Calculated properties

Formula	System	Method	Remark	Enthalpy at 298 K relative to the separated reactants [kJ/mol]
the product complex of the gas-phase abstraction Cu(acac)2 + OH → Cu(CH3C(O)CHC(CH2)O)(acac) + H2O	triplet; acac: acetylacetonate	r²SCAN-D4//ωB97X-D3(BJ)	not checked against measurements	-135.5
product-complex minimum on the gas-phase potential energy surface for the protolysis Pt(CH₂CHCH₂)₂ + CH₃OH → Pt(CH₂CHCH₂)(CH₃O) + CH₃CHCH₂	2S+1 = 1	r²SCAN-D4//ωB97X-D3(BJ)	not checked against measurements	-25.5
product complex of the gas-phase reaction Hf(CH3O)(MeCp)2(CH3) + Si(OH)(NH2)3 → Hf(OSi(NH2)3)(CH3O)(MeCp)(CH3) + MeCpH	singlet; second reactant: a molecular model of a silanol on nitride; surface modeled: silicon nitride; MeCpH: 1-methylcyclopentadiene	r²SCAN-D4//ωB97X-D3(BJ)	not checked against measurements	-56.1
post-reaction complex of the ligand exchange Ta(CH₃)₃Cl₂ + AlH₃ → TaH(CH₃)₃Cl + AlH₂Cl in the gas phase	2S+1 = 1	PBE0-D3(BJ)//ωB97X-D3(BJ)	not checked against measurements	-119.3
reactant complex of the gas-phase ligand exchange Si(CH3)3(N(CH3)2) + BH3 → SiH(CH3)2(N(CH3)2) + BH2CH3	2S+1 = 1	PW6B95-D3(BJ)//ωB97X-D3(BJ)	not checked against measurements	-141.4
post-reaction complex of the ligand exchange GeCl₄ + Zn(C₂H₅)₂ → GeCl₃CH₂CH₃ + Zn(C₂H₅)Cl in the gas phase	2S+1 = 1	ωB97M-V//ωB97X-D3(BJ)	not checked against measurements	-155.1
reactant complex (RC) for the ligand-exchange reaction VOCl₃ + Al(CH₃)₃ → VO(CH₃)Cl₂ + Al(CH₃)₂Cl in the gas phase	2S+1 = 1	r²SCAN-D4//ωB97X-D3(BJ)	not checked against measurements	-41.3
reactant complex of the gas-phase reaction Ru(dmpd)2 + Si(OH)4 → Ru(OSi(OH)3)(dmpd) + Hdmpd	singlet; second reactant: a molecular model of a silanol, in a model with no Si-H; surface modeled: silica; Hdmpd: 2,4-dimethyl-1,3-pentadiene, dmpd: 2,4-dimethylpentadienyl	r²SCAN-D4//ωB97X-D3(BJ)	not checked against measurements	-33.4
the reactant complex of the gas-phase oxidative addition Ir(EtCp) + HI → IrH(EtCp)I	triplet	PW6B95-D3(BJ)//ωB97X-D3(BJ)	not checked against measurements; strong spin-orbit coupling is left out	-120.8
product complex of the gas-phase ligand exchange Cu(P(CH3)3)(acac) + AlH3 → CuH(P(CH3)3) + AlH2(acac)	singlet; acac: acetylacetonate	ωB97M-V//ωB97X-D3(BJ)	not checked against measurements	-211.4
intermediate of the gas-phase abstraction MoO2Br2 + SiH3 → MoO2Br + SiH3Br	doublet, with both the old and the new bonds, off the path	PBE0-D3(BJ)//ωB97X-D3(BJ)	not checked against measurements	-91.8
reactant complex of the gas-phase reaction HfCp2Cl2 + Si(OH)2(OSiH3)2 → Hf(OSi(OH)(OSiH3)2)Cp2Cl + HCl	singlet; second reactant: a molecular model of a geminal silanol; surface modeled: silica	r²SCAN-D4//ωB97X-D3(BJ)	not checked against measurements	-38.7
complex formed by ZrF₄ and SiH₃N(CH₃)₂ in the gas phase before they exchange ligands to produce Zr(N(CH₃)₂)F₃ and SiH₃F	2S+1 = 1	ωB97M-V//ωB97X-D3(BJ)	not checked against measurements	-87.5
intermediate of the gas-phase ligand exchange Ti(N(CH3)2)4 + AlH(CH3)2 → TiH(N(CH3)2)3 + Al(N(CH3)2)(CH3)2	singlet spin state, old bonds retained alongside the new	PBE0-D3(BJ)//ωB97X-D3(BJ)	not checked against measurements	-132.6
product complex of the gas-phase reaction Al(CH3CH(CH3)O)(CH3)2 + SiF(OH)(OSiH3)2 → Al(OSiF(OSiH3)2)(CH3)2 + CH3CH(CH3)OH	singlet; second reactant: a molecular model of a silanol beside a fluoride; surface modeled: silica	PW6B95-D3(BJ)//ωB97X-D3(BJ)	not checked against measurements	-146.8
AlH(CH₃)₂···NH₂ pre-reaction complex for gas-phase abstraction leading to Al(CH₃)₂ + NH₃	total electron spin 1/2	ωB97M-V//ωB97X-D3(BJ)	not checked against measurements	-127.4
reactant complex (RC) for the ligand-exchange reaction PtF₆ + Al(CH₃)₃ → Pt(CH₃)F₅ + Al(CH₃)₂F in the gas phase	on the triplet surface	ωB97M-V//ωB97X-D3(BJ)	not checked against measurements; strong spin-orbit coupling is left out	-479.0
reactant complex of the gas-phase protolysis Ir(acac)(cod) + HI → Ir(cod)I + Hacac	singlet; Hacac: acetylacetone (enol), acac: acetylacetonate, cod: 1,5-cyclooctadiene	PBE0-D3(BJ)//ωB97X-D3(BJ)	not checked against measurements	-61.2
SiCl₃(CH₂CH₂CH₃)···SiF(OH)(OSiH₃)₂ pre-reactive complex leading to SiCl₂(CH₂CH₂CH₃)(OSiF(OSiH₃)₂) + HCl in the gas phase	singlet; second reactant: a molecular model of a silanol beside a fluoride; surface modeled: silica	ωB97M-V//ωB97X-D3(BJ)	not checked against measurements	-26.3
the product complex of the gas-phase reaction HN(CH3)2 + Si(OCH3)(OSiH3)3 → Si(OH)(OSiH3)3 + N(CH3)3	singlet; second reactant: a molecular model of a methoxy group; surface modeled: silica	PW6B95-D3(BJ)//ωB97X-D3(BJ)	not checked against measurements	-80.4
the reactant complex of the gas-phase ligand exchange IrCp(CO)2 + Al(CH3)3 → Ir(CH3)(CO)2 + Al(CH3)2Cp	singlet	r²SCAN-D4//ωB97X-D3(BJ)	not checked against measurements	-59.9
RuOF₄···CH₃ pre-reaction complex for gas-phase abstraction leading to RuOF₃ + CH₃F	total electron spin 1/2	ωB97M-V//ωB97X-D3(BJ)	not checked against measurements	-11.9
product complex of the gas-phase silylation MoCp(CO)2(NO) + SiH4 → Mo(SiH3)(CO)2(NO) + CpH	2S+1 = 1	r²SCAN-D4//ωB97X-D3(BJ)	not checked against measurements	111.2
the product complex of the gas-phase reaction WF6 + Si(OH)(OSiH3)3 → W(OSi(OSiH3)3)F5 + HF	singlet; second reactant: a molecular model of a lone silanol; surface modeled: silica	PBE0-D3(BJ)//ωB97X-D3(BJ)	not checked against measurements	-44.1
post-reaction complex for the gas-phase silyl transfer MoF₅ + SiH₄ → Mo(SiH₃)F₄ + HF	total electron spin 1/2	PW6B95-D3(BJ)//ωB97X-D3(BJ)	not checked against measurements	40.1
an intermediate of the gas-phase ligand exchange ZrCl4 + AlI3 → ZrCl3I + AlClI2	singlet, with both the old and the new bonds	r²SCAN-D4//ωB97X-D3(BJ)	not checked against measurements	-63.8
the reactant complex of the gas-phase silylation ScCl3 + SiH4 → Sc(SiH3)Cl2 + HCl	singlet	r²SCAN-D4//ωB97X-D3(BJ)	not checked against measurements	-39.6
reactant complex of the gas-phase reaction MoH2Cp2 + HOSiH2OSiH2OH → MoH(OSiH2OSiH2OH)Cp2 + H2	singlet; second reactant: a molecular model of a pair of neighbouring silanols; surface modeled: silica	PW6B95-D3(BJ)//ωB97X-D3(BJ)	not checked against measurements	-59.1
reactant complex (RC) for the ligand-exchange reaction GaF₃ + SiH₂Cl₂ → GaClF₂ + SiH₂ClF in the gas phase	2S+1 = 1	PBE0-D3(BJ)//ωB97X-D3(BJ)	not checked against measurements	-54.1
intermediate of the gas-phase ligand exchange TiF4 + Al(N(CH3)2)3 → Ti(N(CH3)2)F3 + Al(N(CH3)2)2F	singlet spin state, old bonds retained alongside the new	r²SCAN-D4//ωB97X-D3(BJ)	not checked against measurements	-173.4
post-reaction complex of the ligand exchange NbI₅ + AlCl₃ → NbClI₄ + AlCl₂I in the gas phase	2S+1 = 1	PBE0-D3(BJ)//ωB97X-D3(BJ)	not checked against measurements	-95.5
gas-phase association complex of MoCl₅ and Si(OH)(NH₂)₃ preceding formation of Mo(OSi(NH₂)₃)Cl₄ with loss of HCl	doublet; second reactant: a molecular model of a silanol on nitride; surface modeled: silicon nitride	PW6B95-D3(BJ)//ωB97X-D3(BJ)	not checked against measurements	-79.0